DFT results

Task: estimate the r²SCAN result for CuBr<sub>2</sub> in C2/m, #12.
Answer: formation energy -0.44 eV/atom
In the lab, CuBr2 (C2/m) shows a formation enthalpy of -139 kJ/mol (298 K).